Calculated properties

At the r2SCAN meta-GGA level, Al4GaRu4Ge (No. 51) shows a mass density of 7.96 g/cm3, an E_compound − E_competing phases of 16 meV atom⁻¹, an energy of cohesion of 5.25 eV/atom and a density of states at the Fermi level of 0.30 per eV per atom.
At the r²SCAN+U level, Ir4Cu4Ba7LiO24 (No. 1) shows a mass density of 7.46 g/cm3, an E_compound − E_competing phases of 68 meV atom⁻¹ and a density of states at the Fermi level of 0.35 per eV per atom.
At the r2SCAN meta-GGA level, HfGaBa2O5F (No. 107) shows a mass density of 7.48 g/cm3, an E_compound − E_competing phases of 81 meV atom⁻¹ and an energy of cohesion of 6.07 eV/atom.
According to r2SCAN meta-GGA, ScHf3N4 (P63/mmc) has a mass density of 11.44 g/cm3, an E_compound − E_competing phases of 4 meV atom⁻¹, an energy of cohesion of 7.29 eV/atom and a density of states at the Fermi level of 0.25 per eV per atom.
At the r²SCAN+rVV10 level, CuBS2 (P41212) shows a mass density of 3.93 g/cm3, an E_compound − E_competing phases of 108 meV atom⁻¹ and an energy of cohesion of 4.50 eV/atom.
According to r²SCANh, ReW7Ca7RbO32 (No. 3) has a mass density of 6.07 g/cm3.
At the r2SCAN meta-GGA level, NbInO3 (No. 221) shows a mass density of 6.44 g/cm3, an energy of cohesion of 5.62 eV/atom and a density of states at the Fermi level of 0.29 per eV per atom.
At the r2SCAN meta-GGA level, W3Sn2Cs2O12 (No. 198) shows a mass density of 5.37 g/cm3, an E_compound − E_competing phases of 75 meV atom⁻¹ and an energy of cohesion of 5.59 eV/atom.
At the r2SCAN meta-GGA level, TaSb3O8 (No. 7) shows a mass density of 6.99 g/cm3, an E_compound − E_competing phases of -1 meV atom⁻¹ and an energy of cohesion of 5.12 eV/atom.
At the r2SCAN meta-GGA level, Bi2Au2LaCs (No. 194) shows a mass density of 8.79 g/cm3, an E_compound − E_competing phases of -7 meV atom⁻¹, an energy of cohesion of 3.41 eV/atom and a density of states at the Fermi level of 0.20 per eV per atom.
At the r²SCAN+rVV10 level, Nb14C6NTe7Se7 (No. 150) shows a mass density of 7.04 g/cm3, an E_compound − E_competing phases of 25 meV atom⁻¹, an energy of cohesion of 6.00 eV/atom and a density of states at the Fermi level of 0.32 per eV per atom.
According to r2SCAN meta-GGA, Si39BC39As (P1) has a mass density of 3.29 g/cm3.
According to r2SCAN meta-GGA, Si3C3H4 (No. 20) has a mass density of 2.03 g/cm3, an E_compound − E_competing phases of 52 meV atom⁻¹ and an energy of cohesion of 4.81 eV/atom.
According to r²SCAN+U, TaTiFeO6 (No. 12) has a mass density of 5.80 g/cm3.
At the vdW-DF-cx level, HfSiTe4 (Cmc21) shows a mass density of 7.13 g/cm3 and an E_compound − E_competing phases of -8 meV atom⁻¹.
According to r²SCANh, LaY8Al15N24 (P1) (no spin) has a mass density of 4.32 g/cm3.